Simulation summary

[LDA] FeTi2Ga2 (P4/mbm, tetragonal): near-Fermi-level density of states (DOS, window half-width ≈ 0.2 eV) = 0.612 states/eV per atom, spin polarisation near the Fermi level = -0.66 %, maximum local spin moment = 1.279 Bohr magnetons
[v2-sregTM] Mn2Ga3 (P-3m1, trigonal), (0001) biaxial strain, ε∥ = -3.6%, ε⊥ = 0: near-Fermi-level density of states (DOS, window half-width ≈ 0.2 eV) = 0.613 states/eV per atom, spin polarisation near the Fermi level = 27.78 %, maximum local spin moment = 1.730 Bohr magnetons
[r2SCAN] WC-type niobium nitride (P-6m2, hexagonal), sheared by +1.5% between the [1-100] and [0001] axes: near-Fermi-level density of states (DOS, window half-width ≈ 0.2 eV) = 0.090 states/eV per atom, elastic strain energy = 1.748 meV/atom, shear component of the stress tensor = 3.400 GPa
[PBEsol] MgCd3S3Se (Pmmm, orthorhombic), under biaxial strain of +0.75% in the (100) plane: near-Fermi-level density of states (DOS, window half-width ≈ 0.2 eV) = 0.078 states/eV per atom, elastic strain energy = 0.816 meV/atom, average in-plane stress (tensile positive) = 1.020 GPa
[r2SCAN+SOC] Zr3ReAl3Si2 (P-62m): near-Fermi-level density of states (DOS, window half-width ≈ 0.2 eV) = 0.508 states/eV per atom
[PBEsol] Mg4RhPd2Ag (R-3m, rhombohedral): near-Fermi-level density of states (DOS, window half-width ≈ 0.2 eV) = 0.436 states/eV per atom
[r2SCAN] CuAl6 (I4/mmm, tetragonal), under biaxial strain of -0.75% in the (001) plane: near-Fermi-level density of states (DOS, window half-width ≈ 0.2 eV) = 0.340 states/eV per atom, elastic strain energy = 0.761 meV/atom, average in-plane stress (tensile positive) = -0.980 GPa
[HSE06] Pt3Mn4 (R3), at 20 GPa (remark: not the ground state): near-Fermi-level density of states (DOS, window half-width ≈ 0.2 eV) = 0.388 states/eV per atom, spin polarisation near the Fermi level = -36.95 %, maximum local spin moment = 4.177 Bohr magnetons
[PBEsol+SOC] U3RuRh2Sn3 (P-6, hexagonal), under biaxial strain of +0.5% in the (0001) plane: near-Fermi-level density of states (DOS, window half-width ≈ 0.2 eV) = 1.687 states/eV per atom, maximum local spin moment = 1.559 Bohr magnetons, maximum absolute local orbital moment = 2.232 Bohr magnetons
[r2SCAN+SOC] Ca3Zn2As4 (C2/m): near-Fermi-level density of states (DOS, window half-width ≈ 0.2 eV) = 0.093 states/eV per atom
[HSE06] MnRh5Cu2 (I4/mmm, tetragonal): near-Fermi-level density of states (DOS, window half-width ≈ 0.2 eV) = 0.634 states/eV per atom, spin polarisation near the Fermi level = 28.37 %, maximum local spin moment = 4.242 Bohr magnetons
[BEEF-vdW] RuPt3 (P4/nmm): near-Fermi-level density of states (DOS, window half-width ≈ 0.2 eV) = 1.391 states/eV per atom
[LAK] Mo3Ir (Pm-3n): near-Fermi-level density of states (DOS, window half-width ≈ 0.2 eV) = 1.044 states/eV per atom
[rev-vdW-DF2] V6WSi (Pm-3, cubic): near-Fermi-level density of states (DOS, window half-width ≈ 0.2 eV) = 0.830 states/eV per atom
[TM] Cr2Ir (Fd-3m), +1% biaxial strain in the (001) plane, other dimensions held: near-Fermi-level density of states (DOS, window half-width ≈ 0.2 eV) = 0.755 states/eV per atom, elastic strain energy = 5.277 meV/atom, average in-plane stress (tensile positive) = 6.807 GPa
[optB88-vdW] CaMgSb (I4/mmm, tetragonal), -1% [001] uniaxial strain: near-Fermi-level density of states (DOS, window half-width ≈ 0.2 eV) = 0.228 states/eV per atom